First-principles data

crystal & symmetry & system & functional & remark & isotropic ²⁷Al hyperfine coupling a [MHz] & axial ²⁷Al hyperfine coupling b (A∥ = a + 2b) [MHz] \\
\hline
θ-Al2O3 & C2/m & N on O's site next to a vacancy of Al, charge -2, spin 1, on the Al site with 4 O at a mean 1.77 Å and the O site with 3 Al at a mean 1.83 Å, about Cs symmetry, nucleus: Al with 6 O at 1.81 to 2.08 Å, part of the defect, 6.33 Å from the atom with the most spin & r2SCAN on HSE06 geometries & the isotropic part lacks core polarization & 0.00 & 0.07 \\